Compound & Case & Functional & Remark & Segregation energy relative to a substitutional site in bulk Cu (negative = favorable segregation) [eV] \\
\hline
Cl segregated at the Σ3 (112)[1-10] symmetric tilt grain boundary in fcc Cu & solute replacing Cu at 0.2 Å from the GB plane, coverage of 1 atom per 0.63 nm² & DFT (r2SCAN) & this method missed its lab check & -0.67 \\